rev-vdW-DF2 run on dissociation of adsorbed CHCHCCH₂O into adsorbed CCHCCH₂O and H on Ru(101̄1) finished: C-H separation at the saddle point for the dissociating bond = 1.59 Å, imaginary frequency of the transition state (magnitude, rigid slab) = 802 cm⁻¹, net QTAIM charge on the adsorbate in the transition state = -1.20 e, ΔZPE‡ (forward) = -0.13 eV